| compound | functional | interface energy [J/m²] |
|---|---|---|
| TiGe2 on an AlSb (110) substrate | r²SCAN | 1.15 |